[PBEsol] ZnIn2 (I4/mcm) (remark: doubtful: the k-mesh, or the interpolation on it, may be too coarse): cell parameter a = 7.003 Å, c-axis lattice parameter = 5.261 Å
[PBE] AgAuIn2N2I2 (C2): cell parameter a = 8.016 Å, lattice constant b = 13.10 Å, c-axis lattice parameter = 5.580 Å, ρ = 6.734 g cm⁻³, mean NN distance = 2.335 Å, average distance from Ag to its 2 nearest neighbors = 2.216 Å